Simulation summary

compound	symmetry	system	method	remark	result
Be<sub>2</sub>ZnTe<sub>3</sub>	Cc	Zn<sub>Be</sub><sup>0</sup> defect (site 1 of 2), vs. pure elements, 36 atoms/cell	HSE	doubtful: it includes the strain energy of another functional's geometry	ΔE<sub>f</sub> -0.13 eV
CeOsSi3	I4mm	(100) surface, 6.2 Å film	r²SCAN	-	surface energy γ 1.58 J/m2